Compound	Symmetry	Case	Functional	Ionization potential (IP) [eV]
aluminum monotelluride	C2/m	two-dimensional crystal, 2-layer-thick film	DFT (LDA)	5.2
ZnInPS(112̄0)	R3m	4.0 Å slab	HISS	6.6
Y₂HfO₅(0 0 1)	Cmcm	10.8 Å slab	vdW-DF-C09	4.5
aluminium vanadate(1 1 0)	Cmcm	13.6 Å slab	WC	7.8
In2AlNAs2	I-4m2	(100) surface, 4.0 Å film	r²SCAN+D3(BJ)	4.9
pyrite-type magnesium peroxide(1 1 0)	-	5.1 Å slab	DFT-r2SCAN	5.0
ZnAlPS	-	(112̄0) surface slab, around 13 Å in thickness, indices relative to the ordered structure's axes	TASK	6.2
ScSe₂	-	two-dimensional crystal	DFT-HSE06	6.7
GaAl₃P₃As(112̄0)	P3m1	9.7 Å slab	TM	5.6
CdHgSeTe(1 1 0)	Pmc2₁	7.7 Å slab	DFT (LDA)	5.5
Cd₂Zn₃S₄Se(1 0 0)	I4̄m2	7.9 Å slab	DFT-r2SCAN	6.1
CaTi₂WO₈(1 0 0)	C2/m	3.5 Å slab	DFT-HSE06	5.8
AlGeO3	P-31m	(10-10) surface, 16.8 Å film	DFT-HSE06	7.5
magnesium molybdate	C2/c	two-dimensional crystal, 1 monolayer	r²SCAN+D3(BJ)-ATM	8.4
KAs	P212121	(001) surface, 11.5 Å film	DFT-PBEsol	2.1
In₂GaAs₂Sb(1 0 0)	I4̄m2	6.4 Å slab	DFT-r2SCAN	4.8